DFT results

## gas-phase ion-pair formation e⁻ + Zr(NMe2)3 → Zr(NMe2)2⁺ + NMe2⁻ + e⁻
PBE0-D3(BJ)//ωB97X-D3(BJ) results
remark: not checked against measurements
thermodynamic threshold energy at 0 K: 8.80 eV

## dissociative ionization of gas-phase La(SiH3)Cl2 by electron impact to give La(SiH3)Cl⁺ + Cl + 2e⁻
PBE0-D3(BJ)//ωB97X-D3(BJ) results
remark: not checked against measurements
thermodynamic threshold energy at 0 K: 11.01 eV